Computed values

Crystal  Case  Functional  Remark  Bulk-based ionization potential (IP) of the positive polar face [eV]  IE from the bulk valence band edge (P⁻ face) [eV]
polar o-phase (Pca21) Hf0.5Zr0.5O2 (101) film with 8 layers of metal ions and vacuum on both sides  polar axis c, Hf and Zr in alternate planes, at -1.5% biaxial strain, with 1 × (OH⁻ added on the positive face and H⁺ added on the negative face) per 36 Å² cell  HSE06 on r2SCAN+rVV10 geometries  this method missed its lab check; sensitive to the arrangement of H; the k-mesh can miss a band edge  7.00  6.90